compound  space group  theory  remark  result
hexagonal NaNbO2  P6_3/mmc, No. 194  r2SCAN meta-GGA  -  calculated band-gap energy 1.72 eV
orthorhombic BaCaMgSbAs  Cmc2_1, No. 36  r²SCAN+rVV10 and r²SCAN  signs depend on the cell's orientation  piezoelectric charge coefficient d15 5.7 pC/N; piezoelectric charge coefficient d24 9.8 pC/N; piezoelectric charge coefficient d31 -1.6 pC/N; piezoelectric charge coefficient d32 3.8 pC/N; piezoelectric charge coefficient d33 -0.7 pC/N